DFT results

Ta$_{4}$Nb$_{3}$C$_{7}$ (R3m, rhombohedral), (0001) plane strained biaxially by +1%; GGA-PBEsol; strain normal to the (0001) plane -0.725 %
In$_{5}$GaPAs$_{5}$ (P3m1, trigonal), (0001) plane strained biaxially by +1.5%; GGA-PBEsol; strain normal to the (0001) plane -1.002 %
Na2TaNbO6 (R3), -1.5% biaxial strain in the (0001) plane; GGA-PBE; strain normal to the (0001) plane 0.889 %
MnFeGe$_{2}$ (P6/mmm, hexagonal), (0001) plane strained biaxially by +1%; LDA; strain normal to the (0001) plane -0.521 %
Al$_{5}$P$_{2}$As$_{3}$ (R3m, rhombohedral), (0001) plane strained biaxially by +1%; GGA-PBE; strain normal to the (0001) plane -0.481 %
Ba$_{2}$BiTaO$_{6}$ (R$\bar{3}$, rhombohedral), (0001) plane strained biaxially by -1%; GGA-PBEsol; strain normal to the (0001) plane 1.087 %
InGa3Se2S2 (P3m1), +1.2% biaxial strain in the (0001) plane; PBE+D3(BJ); strain normal to the (0001) plane -0.692 %
HfTiPtSe$_{6}$ (P3m1, trigonal), (0001) plane strained biaxially by +3%; PBE+D3(BJ); strain normal to the (0001) plane -2.142 %
Al$_{3}$P$_{2}$As (P$\bar{3}$m1, trigonal), (0001) plane strained biaxially by +1%; r²SCAN; strain normal to the (0001) plane -0.718 %
In2GaAlN4 (P3m1), +0.5% biaxial strain in the (0001) plane; GGA-PBEsol; strain normal to the (0001) plane -0.320 %
CuPt-ordered In$_{2}$PAs, (0001) plane strained biaxially by -1%; GGA-PBEsol; strain normal to the (0001) plane 0.611 %
In3Te2S (P-3m1), +0.75% biaxial strain in the (0001) plane; r²SCAN; strain normal to the (0001) plane -0.940 %